First-principles data

r²SCAN gives the (51-2) surface of Mg2SnTa2O9 (C2/c) a surface energy of 1.31 J/m2. r2SCAN+rVV10 gives Y3BiTe2 (yttrium bismuth telluride) (Immm) an E_f of -1.43 eV/atom. r2SCAN+rVV10 predicts that the (411) facet of CdTe3 (cadmium telluride) (Im-3m) has a surface energy of 0.34 J/m2. r2SCAN, at 300 K with vibrations gives BeMoO4 (beryllium molybdenum oxide) (P3_121) a mean atomic volume at T = 300 K (r²SCAN, lattice vibrations included) of 14.61 A^3/atom.